Simulation summary

crystal, symmetry, case, theory, remark, result
PtSi, "Pnma, no. 62", "freestanding 1.17-nm-diameter nanowire oriented along the [100] direction, 40 atoms per unit cell, composition Pt20Si20", PBEsol on rescaled r²SCAN geometries, this method missed its lab check on elements' work functions; partly reconstructed from the ideal cut, work function 4.72 eV
Rh, "Fm-3m, no. 225", "unsupported 3.95-nm-thick nanosheet with (111) faces, made, 18-layer slab", DFT (r2SCAN), "this method missed its lab check on elements' work functions; magnetic here, unlike the bulk, perhaps spuriously", work function 5.13 eV
"initially bare Nb(110), after adsorbing 13.0 S per nm²", -, 0.92 nm² cell, rev-vdW-DF2//r²SCAN+rVV10, "a rebuilt layer, which a real surface needn't reach; r2SCAN+rVV10 missed its lab check on level shifts", work function 4.29 eV; change in work function from the unmodified surface -0.42 eV
Al3Hf, "I4/mmm, no. 139", "freestanding 0.81-nm-diameter nanowire oriented along the [100] direction, D0₂₂ structure, 12 atoms per repeat, Al9Hf3", RPBE on rescaled r²SCAN geometries, this method missed its lab check on elements' work functions, work function 3.80 eV